Simulation summary

| Formula | Space group | System | Theory | Result |
|---|---|---|---|---|
| tetradymite-type Sb₂Te₂Se | R3̄m | vanadium substitutional on antimony, in the growth that favours it most | r2SCAN+rVV10 with HSE06 band edges | E_form at the VBM (q = +2) 1.28 eV; E_form at the VBM (q = +1) 0.83 eV; E_form at the VBM (q = 0) 0.64 eV; E_form at the VBM (q = -1) 0.71 eV |
| tetradymite-type Bi₂Te₂Se | R3̄m | bismuth vacancy (VBi), in the growth that favours it most | r2SCAN+rVV10 with HSE06 band edges | E_form at the VBM (q = +3) 0.96 eV; E_form at the VBM (q = +2) 1.03 eV; E_form at the VBM (q = +1) 0.89 eV; E_form at the VBM (q = -1) 2.06 eV; E_form at the VBM (q = -3) 2.23 eV |